Computed values

bare Co(0001) versus amorphous SiO2 with 4.1 OH per nm², initial uptake of HfCl4 after the inhibitor ethanol (100 Pa; a full layer wherever it stays), precursor at 10 Pa by transition-state theory on r2SCAN+rVV10 (no better than guessing on published processes) (remark: this method missed its lab check on sticking probabilities; first steps on ideal surfaces, not a film's selectivity; one patch of a glass that a learned potential made; the limits are for a further step that takes 1 s or no time; the slab has a lower form; this approach missed its lab check on selectivity; uptake on Co(0001) is rough) → lower limit of log10 of the uptake-rate ratio Co(0001)/SiO$_2$ at 150 °C -6.8, lower limit of log10 of the uptake-rate ratio Co(0001)/SiO$_2$ at 250 °C -8.6, lower limit of log10 of the uptake-rate ratio Co(0001)/SiO$_2$ at 350 °C -9.8, upper end of the range of log10(rate on Co(0001) / rate on SiO$_2$) for uptake at 150 °C -5.7, upper end of the range of log10(rate on Co(0001) / rate on SiO$_2$) for uptake at 250 °C -5.5, upper end of the range of log10(rate on Co(0001) / rate on SiO$_2$) for uptake at 350 °C -5.3